Simulation summary

* otherwise H-covered Si(001)-2×1, band of the antisymmetric Si-H stretch of SiH3 bonded to Ge (2 modes per cell) at the reacting site after the step SiH4(g) → SiH3* + H* (at the two atoms of one dimer (bare Ge and bare Ge)), 2.4 nm² cell: rev-vdW-DF2 (remark: not checked against measurements; the product may have lower forms) infrared intensity (per cell, field normal to the surface) 6.1 km/mol
* amorphous SiO2 surface with 4.1 OH groups per nm², band of the umbrella of SiH3 bonded to O (one mode per cell) at the reacting site before the step O-H* + O-SiH3* → (O)2SiH2* + H2 (earlier: SiH3(NiPr2) binds at O-H and loses NiPr2 as HNiPr2), lateral cell size 1.5 nm²: PBEsol (remark: not checked against measurements; one small patch, and a learned potential made the glass; rough, from few k-points) infrared intensity (per cell, summed over both in-plane directions) 39 km/mol
* β-phase Si3N4 (0001) surface with areal densities of 6.0 NH2/nm² and 6.0 NH/nm², band of the antisymmetric C-H stretch of CH3 bonded to N (the highest in wavenumber of 3 such; one mode per cell) at the reacting site after the step N-H* + HfCp(NMe2)3 → N-Hf(C5H5)(NMe2)2* + HNMe2, lateral cell size 1.5 nm²: PBEsol (remark: not checked against measurements; the product may have lower forms; rough, from few k-points) infrared intensity (per cell, summed over both in-plane directions) 15 km/mol
* hydroxylated monoclinic HfO2(-111), with 2.3 terminal OH and 2.3 bridging OH per nm², band of the bend of OH bonded to Hf (mixed with the torsion of OH bonded to Hf; the lower in wavenumber of 2 such; one mode per cell) at the reacting site after the step Mo(CO)6 → Mo(CO)5* + CO, 1.3 nm² cell: r²SCAN+rVV10 (remark: not checked against measurements; the product may have lower forms; less sure, as it couples to atoms that were held) infrared intensity (per cell, field normal to the surface) 13 km/mol